formula, space group, method, remark, energy per atom referenced to the I-42m structure [meV atom⁻¹]
Sn2SrPbO6, "Fm-3m, cubic", DFT-PBEsol, doubtful: it includes the strain energy of another functional's geometry, 38.28
kesterite SnHgCu2S4, -, SevenNet-0 (machine-learned potential), -, 3.85